First-principles data

[PET-OMAD-S (machine-learned potential)] HfZrCu2 intermetallic [P4mm, no. 99] (remark: without LO-TO splitting): maximum zone-center phonon frequency (no LO-TO splitting) = 203 cm^-1
[HSE06+D3] Mg2Al2S3Te2 [P-3m1, no. 164], -1.6% biaxial strain parallel to (0001): lowest optical-branch frequency at the BZ center (negative for an imaginary mode) = 30.24 cm^-1
[r2SCAN+D3(BJ)-ATM] K3BO3 [P6_3/m, no. 176]: ε∞ (isotropic average) = 1.986, static refractive index n(0) averaged over directions = 1.409
[GGA-PBEsol] Hg3ZnSe3Te [R3m, no. 160]: heat of formation = -0.3 eV atom⁻¹
[r2SCAN+D3(BJ)] scandium disilicide (ScSi2) [Cmcm, no. 63], fixed ScGe2 cell: theoretical band gap Eg = 0.0 eV
[r²SCAN] Ag2MgSiTe4 [I-42m]: harmonic mean of the directional hole effective masses = 0.286 mₑ
[MACE-MPA-0 (machine-learned potential)] cesium magnesium hydride (Cs2MgH4) [I4/mmm, no. 139], +2.4% biaxial strain parallel to (100): E_strained − E_unstrained = 2.924 meV per atom, avg. in-plane stress (+ = tension) = 0.954 GPa
[r²SCAN] CaLa2Ga3 intermetallic [P4/mmm, no. 123]: heat of formation = -0.6 eV atom⁻¹
[HSE] YSH [P6_3/mmc, no. 194], fixed YSeH cell: theoretical band gap Eg = 3.1 eV
[GGA-PBEsol] α-germanium telluride [R3m, no. 160], -1.6% biaxial strain parallel to (10-10) (remark: doubtful: a label or description may not fit the structure that was computed): lattice thermal conductivity perpendicular to the c axis at 300 K = 4.146 W/m·K, lattice thermal conductivity κL along c at 300 K = 4.831 W/m·K; vs experiment: GeTe (rhombohedral, R3m): thermal conductivity 8 W/(m K) (300 K, total, p-type with high carrier concentration); unstrained GeTe (R3m): thermal conductivity 8 W/(m K) (300 K)
[GGA-PBEsol] TeSnO4 [P2_13, no. 198]: lowest optical-branch frequency at the BZ center (negative for an imaginary mode) = -40.48 cm^-1
[PET-OMAD-S+D3(BJ) (machine-learned potential)] Hg2Zn3STe4 [R3m, no. 160] (remark: without LO-TO splitting): maximum zone-center phonon frequency (no LO-TO splitting) = 311 cm^-1
[r²SCAN] LuCuNO [P4/mmm, no. 123]: lowest optical-branch frequency at the BZ center (negative for an imaginary mode) = 43.87 cm^-1
[r²SCAN] Hf2InAlC [P4/mmm]: (ρλ)_c = 10.16 10⁻¹⁶ Ω m²
[r²SCAN] InGa3AsSb3 [R3m], -4.5% biaxial strain in the (0001) plane: lowest optical-branch frequency at the BZ center (negative for an imaginary mode) = 30.00 cm^-1
[WC] Cs2AuF [R-3m]: heat of formation = -1.4 eV atom⁻¹
[HSE] HgAs2S4 [C2/m, no. 12]: theoretical band gap Eg = 2.2 eV
[LDA] Pb5CdSe3Te3 [P3m1]: electron band mass = 0.15 mₑ
[r²SCAN] Li2SiF6 [P-31m]: electron band mass = 0.72 mₑ
[GGA-PBEsol] Sc4Zr2Pd5Pt intermetallic [C2/m, no. 12]: atomic volume = 18 A^3/atom
[r²SCAN] hafnium tantalum niobium carbide (HfTa4NbC6) [P3m1, no. 156]: density = 13.03 g/cm³, mean distance to the closest neighbouring atom = 2.238 Å, lattice parameter along the a axis = 3.177 Å, lattice constant c = 15.56 Å, Hf-site bond length averaged over the 6 nearest neighbours = 2.288 Å
[r²SCAN] Rh2CuAl intermetallic [P4/mmm, no. 123] (remark: doubtful: differences from other cells or methods may come from unequal k-meshes, smearings or other settings; without LO-TO splitting): maximum zone-center phonon frequency (no LO-TO splitting) = 312 cm^-1
[PBEsol+U+SOC] strontium platinum tin silicide (SrPtSn2Si) [I4mm, no. 107]: density of states within about 0.2 eV of the Fermi energy = 0.267 states/eV per atom
[LDA] L21 TiCu2Al, +0.8% biaxial strain parallel to (001): lowest optical-branch frequency at the BZ center (negative for an imaginary mode) = 144.5 cm^-1